Calculated properties

* anosovite-type tritantalum pentanitride, S dopant on a N site (S$_{\mathrm{N}}$), on the 8f site with 3 Ta neighbours at a mean 2.01 Å: DD-RSH-CAM nearest-neighbour distance d$_{NN}$ of S (neighbour: Ta), charge +1 2.37 angstrom, displacement of S from the lattice site in charge state +1 0.81 angstrom